Within DFT (r2SCAN), Au at the Cr position in cubic Laves phase TaCr2 (sublattice concentration 1/16) is found to have a lattice parameter along the a axis of 6.934 Å, a ⟨dNN⟩ (dopant site, 6-fold coordination) of 2.584 Å and a volumetric strain based on volume per atom of 1.729 %.
Within hybrid DFT (HSE06), a neutral Hg monovacancy in HgZn2STe2 in P3m1 (supercell size: 24 atoms, reference: pure elements) (remark: doubtful: it includes the strain energy of another functional's geometry) is found to have a defect formation energy of 1.3 eV.
Li at the Al position (next to 6 Al and 8 Ru) in Ru2Al3 in I4/mmm (sublattice concentration 1/15) was studied in DFT (r2SCAN), where its lattice parameter along the a axis equals 3.087 Å, its c lattice constant equals 14.18 Å, its ⟨dNN⟩ (dopant site, 14-fold coordination) equals 2.786 Å and its volumetric strain based on volume per atom equals -0.054 %.
La5TaNbO12 in C2 was studied in PBEsol+DMFT, where its largest long-lived d-shell local moment in the paramagnetic state equals 0.525 Bohr magnetons and its maximum instantaneous local moment of a d shell equals 1.457 Bohr magnetons.
Within rVV10, neutral S on the vanadium site in TaWV2S8 in P-6m2 (36-site supercell) is found to have a mean radial displacement of the defect's first coordination shell (positive outward) of 0.140 Å and a displacement d_max of the most displaced host atom of 0.241 Å.
Cd substituting for Ag in Ca4Ag2ZnGa in R-3m (1 in 8) was studied in hybrid DFT (HSE06), where its substitutional energy equals -0.2 eV.
In at the Pb position in PbClBr in Pnma (sublattice concentration 1/8) was studied in hybrid DFT (HSE06), where its calculated widest band gap in the vicinity of the Fermi level equals 1.573 eV, its calculated gap between the highest occupied and lowest unoccupied levels equals 1.156 eV, its total magnetic moment per cell equals 1 Bohr magnetons and its maximum local spin moment equals 0.376 Bohr magnetons.
Within DFT (r2SCAN), the Rb2AgPS4 (100) surface in P-1 (11.5 Å slab) is found to have a surface energy of 0.3 J/m².
the Zr3RuO (110) surface in Cmcm (6.3 Å slab) was studied in HSE12, where its electronic DOS in a window of about ±0.2 eV centered on the Fermi energy equals 0.297 states/eV per atom.
A 2D sheet of HfZr2TiS8 in Pm (2 ML) was studied in r²SCAN+rVV10, where its calculated minimum direct energy gap equals 0.936 eV.
Within hybrid DFT (HSE06), InHBr in C2/m (remark: doubtful: it includes the strain energy of another functional's geometry) is found to have a formation energy from the elements of -0.5 eV atom⁻¹.
Within hybrid DFT (HSE06), the SrMgLaIn (110) surface in P4mm (8.4 Å slab) (remark: doubtful: it includes the strain energy of another functional's geometry) is found to have a surface energy of 0.6 J/m².
Mg2Sc2MnS6 in C2/m was studied in DFT (r2SCAN), where its magnetization M equals 0.5 μB/atom.
S substituting for Br in ZrSe2Br2 in C2/m (1 in 12) was studied in DFT (LDA), where its total magnetic moment per cell equals 0.962 Bohr magnetons and its maximum local spin moment equals 0.303 Bohr magnetons.
ordered Zr3Se1.5S0.5 in Amm2 was studied in DFT (PBEsol), where its polycrystalline transverse sound velocity equals 2.853 km/s and its Debye temperature (elastic) equals 344.7 K.
the Ga2AlB2P5 (010) surface in Cm (5.3 Å slab) was studied in HISS, where its calculated Eg equals 1.0 eV.
Within DFT (PBEsol), the (100) surface of CaScPt2Al in I-4m2 (12.5 Å film) is found to have a surface energy of 1.2 J/m².
Within DFT (PBEsol), La3Zn2 in I4/mmm is found to have a volume of 27 Å^3/atom.
Sc2AgGa in P4/mmm was studied in SOGGA (remark: doubtful: it includes the strain energy of another functional's geometry), where its formation energy from the elements equals -0.5 eV atom⁻¹.
Sn at the Cu position in Pt7Cu in Fm-3m (sublattice concentration 1/4) was studied in DFT (PBEsol) (remark: doubtful), where its electronic DOS in a window of about ±0.4 eV centered on the Fermi energy equals 1.074 states/eV per atom.
Within DFT (PBEsol), neutral Sb on the Ga site (site 2 of 4) in InGa4AlSb6 in Pm (supercell size: 24 atoms, reference: pure elements) (remark: doubtful) is found to have a defect formation energy of 1.5 eV.
Neutral Ga on the Cu site (site 2 of 5) in ordered Cu7In0.5Ga0.5 in P4/mmm (32-site supercell) was studied in DFT (r2SCAN), where its mean radial displacement of the defect's first coordination shell (positive outward) equals 0.016 Å and its displacement d_max of the most displaced host atom equals 0.020 Å.
Al at the Co position in Ca2CoC2N2 in Ibam (sublattice concentration 1/4) was studied in mBEEF, where its electronic DOS in a window of about ±0.4 eV centered on the Fermi energy equals 0.258 states/eV per atom.
Sn at the Sb position in MgAuSb in I-4m2 (doped with 25% tin and biaxially strained by -2% in the (001) plane) was studied in vdW-DF (remark: doubtful: it relaxed to a cell whose proportions differ from the given one's by over 8%), where its electronic DOS in a window of about ±0.4 eV centered on the Fermi energy equals 0.219 states/eV per atom.
The (10-11) surface of Co2Pd3 in R-3m (4.6 Å film) was studied in DFT (r2SCAN), where its magnetization M equals 1.0 μB/atom.
Zn at the Ga position (next to 1 In, 1 S and 2 Se) in a sheet of In3GaSe3S (sublattice concentration 1/4) was studied in hybrid DFT (HSE06), where its E_vac − E_VBM equals 6.2 eV.
Within hybrid DFT (HSE06), the Sr2OPo (100) surface in P4/nmm (9.6 Å slab) is found to have a surface energy of 0.6 J/m².
Within DFT (PBEsol), the (100) surface of Ca3Ag2 in P4/mbm (8.0 Å film) is found to have a surface energy of 0.7 J/m².
Within AM05, Ca4PdAg in P4/mcc is found to have an electronic DOS in a window of about ±0.4 eV centered on the Fermi energy of 0.676 states/eV per atom.
Within rev-vdW-DF2, SrO4Cl2 in Ccce is found to have an average electron effective mass of 0.72 m0.
Within BEEF-vdW, the Ni2Zn2Ge (10-10) surface in P-3m1 (10.2 Å slab) is found to have a work function φ of 4.5 eV.
Within DFT (r2SCAN), Zr5Ti3Cd4Au4 in Pm is found to have an electronic DOS in a window of about ±0.4 eV centered on the Fermi energy of 0.653 states/eV per atom and an E_mix (ref. Ti2CdAu and Zr2CdAu, both P21/m) of 9.348 meV/atom.